First-principles data

Q: What does DD-r2SCAN give for Ga on In's site in bixbyite In2O3 [Ia-3] (in its lowest form at each charge) (remark: not checked against measurements)?
A: The relaxation volume (charge +1, Fermi level at the valence band top) is -5.9 Å³ and the relaxation volume (charge +1, Fermi level at the conduction band bottom) is -0.3 Å³.

Q: What does PBEsol on HSE06 geometries give for C on O's site next to Si on Al's site in alpha-Al2O3 [R-3c] (charge +2, spin 1/2, about C1 symmetry, nucleus: O with 3 Al at 1.88 to 2.00 Å and 1 Si at 1.92 Å, 2.75 Å from the atom with the most spin)?
A: The isotropic ¹⁷O hyperfine coupling a is -9.49 MHz, the axial ¹⁷O hyperfine coupling b (A∥ = a + 2b) is -3.59 MHz, the quadrupole coupling eQVzz/h of ¹⁷O is 2.92 MHz and the net spin on the atom (in its Voronoi cell) is 0.021 electrons.

Q: What does r2SCAN+rVV10 give for one Al atom adsorbed on the Rh(111) slab with an applied equibiaxial tensile strain of 3% (remark: this method missed its lab check on metal adatoms; the slab's magnetism may be an artefact)?
A: The adsorption energy from the free atom (negative if bound) is -4.921 eV.

Task: estimate the PBEsol on r2SCAN+rVV10 geometries result for an isolated slab with 12 metal-atom layers built from bulk ferroelectric Pca21 ZrO2 in the (101) orientation (polar axis c, 1×2 cell, with 1 × (O²⁻ added on the positive face and O²⁻ taken off on the negative face) per 74 Å² cell) (remark: not checked against measurements; rough, as the bare film leaves this phase).
Answer: energy change from the bare film (per pair of charges put on the faces, negative if favorable) 0.680 eV

Q: What does r2SCAN on HSE06 geometries give for the S_O–Li_Ga center in monoclinic Ga2O3 (charge +1, spin 1/2, on the Ga site with 4 O at a mean 1.84 Å and the O site with 3 Ga at a mean 1.91 Å, about C1 symmetry, nucleus: O with 3 Ga at 1.84 to 1.90 Å, 3.22 Å from the atom with the most spin) (remark: this charge is never the stable one)?
A: The quadrupole coupling eQVzz/h of ¹⁷O is 7.11 MHz and the net spin on the atom (in its Voronoi cell) is 0.024 electrons.

Q: What does r²SCAN give for Si3Ge in the P-4m2 structure with 0.521% substitution of Si by Te (1.9×10²⁰ cm⁻³) (ordered alloy, periodic array of neutral dopants, site beside 2 Si and 2 Ge, at the undoped r2SCAN lattice, site symmetry mm2, no spin-orbit coupling) (remark: not checked against measurements; another form is close in energy, and other methods may prefer it)?
A: The shift of the valence band edge on doping (aligned at the host's cores) is -0.017 eV, the spectral weight kept by the valence band edge is 98 %, the share of the valence band edge on Te is 0.4 %, the spin splitting of the valence band edge (minority minus majority) is 0.000 eV, the shift of the conduction band edge on doping (aligned at the host's cores) is -0.037 eV and the spectral weight kept by the conduction band edge is 98 %.

Task: estimate the rev-vdW-DF2 result for the band of the rock of CH2 bonded to two C (mixed with the rock of CH3 bonded to C; the higher in wavenumber of 2 such; one mode per cell) at the reacting site after the step Ru(EtCp)2 → C14H17Ru* + H* (Ru(EtCp)2 dissociates at a C-H bond of an ethyl's CH3) on Ir(111) (clean) (1.0 nm² cell) (remark: such values missed their lab check in r2SCAN+rVV10; the product may have lower forms).
Answer: harmonic wavenumber 769 cm-1

Q: What does r2SCAN on HSE06 geometries give for the La_Hf–La_Hf center in orthorhombic HfO2 [Pca21] (charge -1, spin 1/2, about C1 symmetry, nucleus: O with 3 Hf at 2.07 to 2.14 Å, 2.68 Å from the atom with the most spin) (remark: this charge is never the stable one; the defect's images may have set the spin's place; the electron may be partly the host's own)?
A: The quadrupole coupling eQVzz/h of ¹⁷O is 0.97 MHz and the net spin on the atom (in its Voronoi cell) is 0.047 electrons.